Calculated properties

formula, case, method, Bader charge of Sr [e], minimum Sr–S separation [angstrom], minimum Sr–Hf separation [angstrom]
"single Sr atom on S-deficient freestanding monolayer 1T-HfS2, with a closest pair of S atoms removed from the top and bottom surfaces", where it lands, r2SCAN+rVV10, 1.47, 2.82, 3.54